Calculated properties

DD-r²SCAN predicts that F on O's site next to interstitial H in monoclinic HfO2 [P21/c] (on the O site with 4 Hf neighbours at a mean 2.20 Å, net spin 1 μB at charge -1 and 0 μB at charge -2, in a metastable form at charge -1) (remark: it has rearranged away from the named sites; one charge is never the lowest (negative U); such values missed their lab check) has a vertical photoionization energy (electron release from charge -2) of 1.80 eV.